* Hf0.5Zr0.5O2:Y,P (6.25 and 6.25 cat%, respectively) in the monoclinic P21/c phase, cell and ions relaxed to zero stress, single Hf14Zr14Y2P2O64 SQS cell: r2SCAN+rVV10 average clamped static dielectric constant 18.0, lowest principal low-frequency permittivity at constant strain, electronic plus ionic 15.2, intermediate principal low-frequency dielectric constant at constant strain, ionic plus electronic 17.6, largest principal low-frequency dielectric constant, clamped (fixed strain) 21.3
* La,H-codoped monoclinic Hf0.5Zr0.5O2 (P21/c) with La on 6.25% of cation sites and H on 3.12% of anion sites, cell and ions relaxed to zero stress, single Hf15Zr15La2O62H2 SQS cell: GGA-PBEsol average clamped static dielectric constant 20.0, lowest principal low-frequency permittivity at constant strain, electronic plus ionic 16.6, intermediate principal low-frequency dielectric constant at constant strain, ionic plus electronic 20.9, largest principal low-frequency dielectric constant, clamped (fixed strain) 22.6
* polar Pca2₁ phase of HfO2 with 3.12 cat.% Be and compensating vacancies on 1.56% of O sites, film orientation (111), -2% biaxial strain, Hf31BeO63 simulation cell, one quasi-random structure: GGA-PBEsol (remark: not checked against measurements) average clamped static dielectric constant 20.9, static dielectric constant perpendicular to the film plane at constant strain 22.7, ⟨ε∞⟩ 5.08, low-frequency dielectric constant along [100], the long axis, at constant strain 18.7, constant-strain static dielectric constant, b-axis component 22.7, εc at fixed strain (static, polar axis) 21.4
* polar orthorhombic (Pca21) ZrO2 with Sc on 6.25% of the cation sites and W on 3.12% of the cation sites, cell and ions relaxed to zero stress, single Zr29Sc2WO64 SQS cell: r²SCAN average clamped static dielectric constant 26.7, low-frequency dielectric constant along [100], the long axis, at constant strain 22.0, constant-strain static dielectric constant, b-axis component 29.0, εc at fixed strain (static, polar axis) 29.2
* Ho-doped m-ZrO2 (P21/c), 18.8 cat% Ho, with 4.69% compensating O vacancies, cell and ions relaxed to zero stress, single Zr26Ho6O61 SQS cell: DFT-LDA average clamped static dielectric constant 18.4, lowest principal low-frequency permittivity at constant strain, electronic plus ionic 16.4, intermediate principal low-frequency dielectric constant at constant strain, ionic plus electronic 18.8, largest principal low-frequency dielectric constant, clamped (fixed strain) 20.1
* perovskite SrHfO3 with 2 K for Sr and 1 O vacancy in 8 formula units, lowest arrangement found, stress-free, space group Pm, pseudocubic axes a ≤ b ≤ c, single domain at 0 K and fixed strain: DFT-LDA (remark: the same calculation in r2SCAN+rVV10 missed its lab check) mean static dielectric constant ε0 26.4, static k-value in the a direction 27.5, static dielectric constant along b 26.0, total (ionic + electronic) dielectric constant in the c direction 25.6
* perovskite CaTiO3 with 2 Na for Ca and 2 Nb for Ti in 8 formula units, one quasi-random cell, stress-free, space group P1, pseudocubic axes a ≤ b ≤ c, single domain at 0 K and fixed strain: DFT-LDA (remark: the same calculation in r2SCAN+rVV10 missed its lab check; the perovskite cell's tilts and polarity may come from its cation order; the cell is polar, so this may be a frozen ferroelectric's response; r2SCAN+rVV10 overestimates undoped CaTiO3's permittivity) mean static dielectric constant ε0 116, static k-value in the a direction 125, static dielectric constant along b 153, total (ionic + electronic) dielectric constant in the c direction 70.8
* tetragonal polymorph of Hf0.5Zr0.5O2 (P42/nmc) with 12.5% of its cation sites taken by Sc and 6.25% by W, cell and ions relaxed to zero stress, single Hf13Zr13Sc4W2O64 SQS cell: DFT-LDA (remark: the same calculation in r2SCAN+rVV10 missed its lab check; the tetragonal cell is distorted, and is tetragonal only on average) average clamped static dielectric constant 39.5, lowest principal low-frequency permittivity at constant strain, electronic plus ionic 24.0, intermediate principal low-frequency dielectric constant at constant strain, ionic plus electronic 43.1, largest principal low-frequency dielectric constant, clamped (fixed strain) 51.4